First-principles data

r2SCAN+rVV10 run on a-Al2O3 (7.2 OH/nm²), trimethylgallium adsorbed on a full inhibitor layer of aniline (bound by aniline + OH* → C6H6N* + H2O; 4.5 per nm²), 1.11 nm² supercell (remark: not checked against measurements; one patch of a glass that a learned potential made; the slab has a lower form) finished: E_ads of the molecule (negative = bound) = -0.42 eV
r2SCAN+rVV10 run on Cu2O(100) with 5.6 bridging OH per nm² (a model of copper's native oxide), isopropoxodimethylaluminium adsorbed, 1.43 nm² cell (remark: not checked against measurements; includes a rearrangement of the surface) finished: E_ads of the molecule (negative = bound) = -1.90 eV
ωB97M-V//r2SCAN+rVV10 run on AlN(0001) slab in which three of every four top aluminum atoms carry NH2 and the fourth carries NH3, butanal adsorbed, 1.00 nm² supercell (remark: not checked against measurements; a lower, reacted state exists; the polar slab has an unscreened field) finished: E_ads of the molecule (negative = bound) = -0.55 eV
rev-vdW-DF2//r2SCAN+rVV10 run on a-HfO2 (6.7 OH/nm²), HfCl4 adsorbed on a full inhibitor layer of benzenethiol (bound by PhSH + OH* → C6H5S* + H2O; 4.2 per nm²), 1.19 nm² supercell (remark: not checked against measurements; includes a rearrangement of the surface; one patch of a glass that a learned potential made) finished: E_ads of the molecule (negative = bound) = -0.30 eV
rev-vdW-DF2//r2SCAN+rVV10 run on a-Si3N4 with 4.3 NH2/nm² and 4.3 NH/nm², (cyclopentadienyl)tris(dimethylamido)hafnium adsorbed on a full inhibitor layer of butanal (bound by butanal → C4H8O*; 0.9 per nm²), 1.16 nm² supercell (remark: not checked against measurements; one patch of a glass that a learned potential made; the slab has a lower form) finished: E_ads of the molecule (negative = bound) = -0.98 eV
r2SCAN+rVV10 run on bare Cu(111), HfCl4 adsorbed on a full inhibitor layer of pyridine (bound by pyridine → C5H4N* + ½ H2; 4.7 per nm²), 1.48 nm² cell (remark: not checked against measurements) finished: E_ads of the molecule (negative = bound) = -0.38 eV
optB88-vdW//r2SCAN+rVV10 run on clean (100)-oriented TiN surface, RuO4 adsorbed on a full inhibitor layer of 1,2,4-triazole (bound by triazole → C2H2N3* + ½ H2; 5.6 per nm²), less one molecule per cell,, 1.78 nm² supercell (remark: not checked against measurements) finished: E_ads of the molecule (negative = bound) = -4.82 eV
rev-vdW-DF2//r2SCAN+rVV10 run on model Ru native oxide: disordered RuO2 overlayer on Ru(0001), 3.8 OH per nm², TiCl4 adsorbed, 1.57 nm² supercell (remark: not checked against measurements; a structure isn't fully relaxed; its electronic state is in doubt; one patch of a glass that a learned potential made; the reference surface relaxed to a lower form) finished: E_ads of the molecule (negative = bound) = -2.01 eV
optB88-vdW//r2SCAN+rVV10 run on a-Ta2O5 (4.7 OH/nm²), tetrakis(dimethylamido)molybdenum adsorbed, 1.27 nm² supercell (remark: not checked against measurements; one patch of a glass that a learned potential made; the slab has a lower form) finished: E_ads of the molecule (negative = bound) = -1.78 eV
rev-vdW-DF2//r2SCAN+rVV10 run on bare Ru(0001), NH3 adsorbed on a full inhibitor layer of bis(dimethylamino)dimethylsilane (bound by SiMe2(NMe2)2 → SiC6H17N2* + ½ H2; 1.9 per nm²), 1.57 nm² cell (remark: r2SCAN+rVV10 missed its lab check on layers' densities and losses; the reference surface relaxed to a lower form) finished: E_ads of the molecule (negative = bound) = -0.44 eV
rev-vdW-DF2//r2SCAN+rVV10 run on methylated amorphous SiO2 (a model of SiOCH), with 2.8 Si-CH3 and 1.4 OH per nm², bis(ethylcyclopentadienyl)ruthenium adsorbed on a full inhibitor layer of HCOOH (bound by HCOOH + OH* → CHO2* + H2O; 1.4 per nm²), 1.45 nm² cell (remark: not checked against measurements; one patch of a glass that a learned potential made; the slab may have a lower form) finished: E_ads of the molecule (negative = bound) = -0.61 eV
optB88-vdW//r2SCAN+rVV10 run on bare Mo(110), tricarbonyl(trimethylenemethane)ruthenium adsorbed on a full inhibitor layer of ethanol (bound by EtOH → C2H5O* + ½ H2; 5.9 per nm²), 1.54 nm² cell (remark: not checked against measurements; it binds more strongly between the inhibitors) finished: E_ads of the molecule (negative = bound) = -0.54 eV
rev-vdW-DF2//r2SCAN+rVV10 run on clean tungsten (110) surface, trichloro(cyclopentadienyl)hafnium adsorbed on a full inhibitor layer of aniline (bound by aniline → C6H6N* + ½ H2; 2.0 per nm²), 1.48 nm² supercell (remark: not checked against measurements; the adsorbed precursor has a lower state, perhaps behind a barrier) finished: E_ads of the molecule (negative = bound) = -0.84 eV
optB88-vdW//r2SCAN+rVV10 run on hydroxylated monoclinic ZrO2(-111) facet bearing 4.5 bridging OH groups per square nanometer, tricarbonyl(trimethylenemethane)ruthenium adsorbed on a full inhibitor layer of aniline (bound by aniline + OH* → C6H6N* + H2O; 2.3 per nm²), 1.33 nm² supercell (remark: not checked against measurements) finished: E_ads of the molecule (negative = bound) = -0.99 eV
HSE06-D3(BJ)//r2SCAN+rVV10 run on a-TiO2 (4.1 OH/nm²), bis(ethylbenzene)molybdenum adsorbed, 1.46 nm² supercell (remark: not checked against measurements; an electron probably moves on adsorption; one patch of a glass that a learned potential made; the adsorbed molecule is an ion) finished: E_ads of the molecule (negative = bound) = -2.05 eV